Crystal  Space group  Functional  Result
monoclinic La5Ru2  C2/c  r²SCAN  density 7.06 g/cm³; energy above competing phases 6 meV/atom; cohesive energy 4.89 eV/atom; states at Fermi level 0.95 per eV per atom
tetragonal Ni2O8SrV2  I41cd  r2SCAN+U  density 4.67 g/cm³; energy above competing phases -8 meV/atom
trigonal CoCuSn2Zr2  P3m1  r2SCAN+rVV10  density 8.13 g/cm³; energy above competing phases -11 meV/atom; cohesive energy 5.16 eV/atom; states at Fermi level 0.08 per eV per atom
LiSrAs  Pnma  r²SCAN  density 4.04 g/cm³; energy above competing phases -63 meV/atom; cohesive energy 3.29 eV/atom
monoclinic GaO64Sc31  Cm  r²SCAN  density 4.10 g/cm³; energy above competing phases 87 meV/atom; cohesive energy 6.31 eV/atom
NiRh2S4  Fd-3m  r2SCAN+rVV10  density 5.84 g/cm³; energy above competing phases 8 meV/atom; cohesive energy 4.72 eV/atom; states at Fermi level 0.53 per eV per atom
monoclinic CuPrS2  P21/c  r2SCAN+rVV10  density 5.58 g/cm³; energy above competing phases -35 meV/atom
monoclinic Gd4Te7  P2  r²SCAN  density 7.45 g/cm³; energy above competing phases 20 meV/atom; cohesive energy 4.40 eV/atom